| Compound | Symmetry | Theory | Result |
|---|---|---|---|
| CrCoZn2 | #99 | DFT (r2SCAN) | largest sphere-integrated spin magnetic moment 2.69 μ_B |
| NaPaCl5 | #15 | r²SCAN+rVV10 | magnitude of the spin contribution to the protactinium magnetic moment in the presence of SOC 0.85 μ_B |
| BiMg2O4 | #12 | DFT (r2SCAN) | ρλ figure of merit along the worst transport axis 779 ×10⁻¹⁶ Ω m² |
| MnHf4N5 | I4/m | DFT (r2SCAN) | N_3d(E_F) of Mn in states/(eV·Mn atom) 0.20; N_5d(E_F) of Hf in states/(eV·Hf atom) 0.32; N_2p(E_F) of N in states/(eV·N atom) 0.065 |
| FrOH·H2O | #38 | DFT (r2SCAN) | hole effective mass along the a axis 2.6 m_0; b-axis hole mass m_h,b 3.4 m_0; c-axis hole effective mass 3.5 m_0 |
| Cs2AgPu3O12 | #166 | r²SCAN+U | closest Pu–O contact distance 1.81 angstrom; closest Ag–O contact distance 2.37 angstrom; closest Cs–O contact distance 3.27 angstrom |
| ScMgCd2 | #225 | DFT (r2SCAN) | real permittivity ε′ at 633 nm -0.75; Im(ε) at 633 nm 12 |
| Nd2CuScS5 | #36 | DFT (r2SCAN) | average volume of neodymium atoms by Bader partitioning 18.5 Å³; average volume of copper atoms by Bader partitioning 12.7 Å³; average volume of scandium atoms by Bader partitioning 10.1 Å³; average volume of sulfur atoms by Bader partitioning 24.8 Å³ |
| HfCuAl | #74 | DFT (r2SCAN) | volume dependence of the magnetic moment, ∂ln m/∂ln V 0.54; modulus of hydrostatic compression 136 GPa |
| ScPtGa5 | #123 | DFT (r2SCAN) | real permittivity ε′ at 633 nm 0.59; Im(ε) at 633 nm 26 |
| NaAlTe2 | #122 | r²SCAN+rVV10 | energy above the convex hull 8 meV per atom; cohesion energy 3.27 eV/atom; calculated density 3.84 g/cm^3; heat of formation with spin-orbit effects included -0.795 eV/atom |
| Y4Sb3Te | Pm-3m | r²SCAN+rVV10 | average volume of yttrium atoms by Bader partitioning 16.9 Å³; average volume of antimony atoms by Bader partitioning 42.3 Å³; average volume of tellurium atoms by Bader partitioning 40.3 Å³ |
| RaSrO2 | #166 | DFT (r2SCAN) | EFG tensor eigenvalue V_zz for O -0.103 ×10²¹ V/m²; EFG asymmetry parameter η at the O site 0.00; magnitude of the O quadrupole coupling constant 0.064 MHz; highest O NQR frequency 0.019 MHz |
| LaY2Cu | #99 | DFT (r2SCAN) | interband contribution to ε_2 at 0.5 eV 53; interband contribution to ε_2 at 0.75 eV 48; interband contribution to ε_2 at 1 eV 43; interband contribution to ε_2 at 1.25 eV 30; interband contribution to ε_2 at 1.5 eV 22; interband contribution to ε_2 at 2 eV 14 |
| SrBiO3 | #15 | DFT (r2SCAN) | closest Bi–O contact distance 2.11 angstrom; closest Sr–O contact distance 2.51 angstrom |
| α-Zr | - | DFT (r2SCAN) | E_f 0.01 eV/atom |